First-principles data

At the r²SCAN+rVV10 level, Be5Te3Se2 (I-4m2, no. 119) shows a lattice thermal conductivity in its best direction at 300 K by the Boltzmann equation in r2SCAN of 44.35 W/(m K). At the r2SCAN level, the ThTl3(110) surface (Pm-3m, no. 221) shows a work function of 3.75 eV. According to r2SCAN, Sr3Ca3Ru4O14 (P1, no. 1) has a formation energy of -2.24 eV/atom. According to strained cells' stresses (r²SCAN+rVV10), NaCuSe2 (Pnnm) (temperature: 600, bands: hse06, carriers: holes, doping: 19) has a longitudinal modulus, as AMSET was given it of 55 GPa. According to Meep, on r²SCAN, TbCuAs2 (P4/nmm, no. 129) has a contrast of the mask's dense lines of 95.5 % and a mask's difference in best focus between two pitches of 6.4 nm. According to HSE06, CuAlGeS4 (I-4) has a formation energy of -0.72 eV/atom. According to Boltzmann equation in r²SCAN, Ca3Al2O6 (R3c, no. 161) (temperature: 300) has a mean lattice thermal conductivity at 300 K by the Boltzmann equation in r2SCAN of 1.60 W/(m K), a lattice thermal conductivity in r2SCAN at 300 K in the worst direction of 1.59 W/(m K), a ratio of the lattice thermal conductivity in r2SCAN at 300 K in the best direction to that in the worst of 1.03, a mean width of the phonons, as a share of their frequency, in r2SCAN at 300 K of 4.4 % and a share of the lattice thermal conductivity that is tunnelling between modes at 300 K by the Boltzmann equation in r2SCAN of 62.55 %. At the r²SCAN+rVV10 level, Ag2HgSnTe2S2 (C2, no. 5) shows a shear modulus of 13 GPa and a Young's modulus of 35 GPa. At the Boltzmann equation in r²SCAN+rVV10 level, BiInS3 (P21/m, no. 11) shows a share of the lattice thermal conductivity that is tunnelling between modes at 300 K by the Boltzmann equation in r2SCAN of 13.77 %, a ratio of the best direction's lattice thermal conductivity to the worst's at 300 K by the Boltzmann equation in r2SCAN of 2.38, a lattice thermal conductivity in its worst direction at 300 K by the Boltzmann equation in r2SCAN of 1.01 W/(m K), a mean width of the phonons, as a share of their frequency, at 300 K by the Boltzmann equation in r2SCAN of 3.96 % and a mean lattice thermal conductivity at 300 K by the Boltzmann equation in r2SCAN of 1.73 W/(m K). At the HSE06, intrinsic part, bands filled at 300 K level, HgCdSn2Sb4 (I-4, no. 82) shows a spin Hall conductivity in HSE06 of 11 ħ/e S/cm and a spin Hall conductivity in HSE06 with the spin along its own flow of 17 ħ/e S/cm. According to r2SCAN, Y6TeO12 (R-3, no. 148) has a lattice thermal conductivity along a at 300 K by the Boltzmann equation in r2SCAN of 5.83 W/(m K), a lattice thermal conductivity along b at 300 K by the Boltzmann equation in r2SCAN of 5.83 W/(m K), a lattice thermal conductivity along c at 300 K by the Boltzmann equation in r2SCAN of 7.58 W/(m K), a free path beyond which half of the heat is carried at 300 K by the Boltzmann equation in r2SCAN of 48.7 nm, a mean lattice thermal conductivity with one isotope of each element at 300 K by the Boltzmann equation in r2SCAN of 6.42 W/(m K) and a share of the heat-carrying phonons' scattering that is by four-phonon collisions at 300 K by the Boltzmann equation in r2SCAN of 6.0 %. According to HSE06, Nd3FeO6 (Cmc21, no. 36) (remark: 4f levels left out) has a calculated band gap of 4.28 eV. At the r2SCAN level, Zn3SeS2 (Cc, no. 9) shows a lattice thermal conductivity in its best direction at 300 K by the Boltzmann equation in r2SCAN of 19.35 W/(m K). According to r2SCAN, the VReBe4(110) surface (F-43m, no. 216) has a surface energy of 3.50 J/m2. At the r2SCAN level, the (211) surface of AgGaTe2 (I-42d) shows a surface energy of 0.37 J/m2. At the HSE06+D3 level, Cu2ZnSiTe4 (I-4, no. 82) shows a calculated band gap of 1.46 eV. When Cu2ZnSiTe4 (stannite, I-42m) is measured, the band gap is 1.47 eV (300 K, direct). At the r2SCAN level, the (110) surface of TiCu5 (F-43m) shows a work function of 4.36 eV. According to r2SCAN, ScAuGe (P63mc) has a formation energy of -0.79 eV/atom. At the an optimally tuned hybrid with spin-orbit coupling level, SrY2S4 (Pnma, no. 62) shows a calculated band gap of 3.39 eV. In experiments on it, the band gap is 3.1 eV (orthorhombic). At the r2SCAN level, HfPd6Sn (P4/mmm, no. 123) shows a phonon-limited resistivity at 300 K of 16.1 μΩ cm. According to HSEsol, GaCrO3 (C2/m) has a calculated least direct gap of 4.46 eV, a density of 5.49 g/cm³ and an energy above competing phases of 0 meV/atom. According to phonons at Γ and the response to a field (r²SCAN), In3GaN4 (Cm, no. 8) has a static permittivity, as AMSET was given it of 13.5 and a polar phonon's effective energy of 73 meV. According to r2SCAN, Sc2NS (R-3m) has a formation energy of -2.11 eV/atom. At the r²SCANh, of the electrons alone, at long wavelengths level, γ-LiBO2 shows a birefringence of 0.018 and a refractive index of 1.664. According to HSE06, LiCuO (I4/mmm, no. 139) has a calculated band gap of 2.29 eV. According to r2SCAN, SrLaMgNbO6 (Pc) has a net magnetic moment of 0.00 μB/atom. At the r2SCAN level, the La2PSe(10-17) surface (R-3m, no. 166) shows a surface energy of 0.86 J/m2. At the r2SCAN level, Ca2BiScO6 (P21/c, no. 14) shows a formation energy of -2.68 eV/atom. At the r2SCAN level, TiP-type HfP shows a shear modulus of 90 GPa and a Young's modulus of 226 GPa. According to a fit to the RPA's screening (on r²SCAN's bands), monoclinic Y2MoO6 has an inverse range of the screening of 1.43 Å⁻¹. At the r²SCAN+rVV10 level, SrNb2O6 (C2/c, no. 15) shows a shear modulus of 60 GPa and a Young's modulus of 154 GPa. At the r2SCAN level, BiWSbO6 (C2) (no spin) shows a formation energy of -1.82 eV/atom.